CaSiTeO6 (space group P312), neutral oxygen vacancy by r²SCAN => total magnetic moment change ΔM upon vacancy formation 0.00 μ_B
Ag2BiSbSe4 (space group I-4m2), neutral bismuth vacancy by r2SCAN+rVV10 => total magnetic moment change ΔM upon vacancy formation 0.00 μ_B
SrBi2O4 (space group C2/m), neutral O vacancy by r2SCAN+rVV10 => total magnetic moment change ΔM upon vacancy formation 0.00 μ_B
ZnRu2O6 (space group P4_2/mnm), neutral oxygen vacancy by r²SCAN => total magnetic moment change ΔM upon vacancy formation 1.99 μ_B
GaRuO4 (space group I4_1md), neutral oxygen vacancy by r²SCAN => total magnetic moment change ΔM upon vacancy formation 0.10 μ_B
Ge3Te4 (space group R-3m), neutral tellurium vacancy by r2SCAN+rVV10 => total magnetic moment change ΔM upon vacancy formation 0.00 μ_B
Ag2Cd(CO3)2 (space group R-3), neutral oxygen vacancy by HSE => total magnetic moment change ΔM upon vacancy formation 0.00 μ_B
Mg3Ga2Se6 (space group C2), neutral magnesium vacancy by r2SCAN+rVV10 => total magnetic moment change ΔM upon vacancy formation 2 μ_B
Na4TeO5 (space group P-1), neutral oxygen vacancy by r²SCAN => total magnetic moment change ΔM upon vacancy formation 0.00 μ_B
TbPtSn (space group P-62m), neutral terbium vacancy by r²SCAN (remark: 4f moments left out) => total magnetic moment change ΔM upon vacancy formation 0.00 μ_B
ZnSn2O5 (space group Cmcm), neutral Zn vacancy by r²SCAN => total magnetic moment change ΔM upon vacancy formation 0.00 μ_B
Ba3PtZn2 (space group Pnma), neutral platinum vacancy by r²SCAN => total magnetic moment change ΔM upon vacancy formation 0.32 μ_B
Rb2CuTaSe4 (space group Fddd), neutral Cu vacancy by r²SCAN => total magnetic moment change ΔM upon vacancy formation 0.41 μ_B
Rb2RuONBr5 (space group Pnma), neutral ruthenium vacancy by r2SCAN+rVV10 => total magnetic moment change ΔM upon vacancy formation 0.00 μ_B
Y2MnFeO6 (space group P21/c), neutral Mn vacancy by r2SCAN+U => total magnetic moment change ΔM upon vacancy formation 7 μ_B
schiavinatoite (NbBO4), neutral niobium vacancy by r²SCAN => total magnetic moment change ΔM upon vacancy formation 1 μ_B
BaPd2S4 (space group P2_1/m), neutral sulfur vacancy by r²SCAN => total magnetic moment change ΔM upon vacancy formation 0.00 μ_B
Cd2AlSbSe2 (space group P3m1), neutral Se vacancy by r2SCAN+rVV10 => total magnetic moment change ΔM upon vacancy formation 0.00 μ_B
orthorhombic MgSiN2 (space group Pna21), neutral Si vacancy by r²SCAN => total magnetic moment change ΔM upon vacancy formation 0.00 μ_B
LiCo2Ni5 (space group P4/mmm), neutral nickel vacancy by r²SCAN => total magnetic moment change ΔM upon vacancy formation -0.73 μ_B
Cd3(BO3)2 (space group P-1), neutral O vacancy by r²SCAN => total magnetic moment change ΔM upon vacancy formation 0.00 μ_B
HfZr3N (space group Pmn21), neutral N vacancy by r²SCAN => total magnetic moment change ΔM upon vacancy formation 0.00 μ_B
high-temperature V3O5 (space group C2/c), neutral oxygen vacancy by r²SCAN => total magnetic moment change ΔM upon vacancy formation 0.00 μ_B
LaGaTe2 (space group Cmcm), neutral gallium vacancy by r²SCAN => total magnetic moment change ΔM upon vacancy formation 0.00 μ_B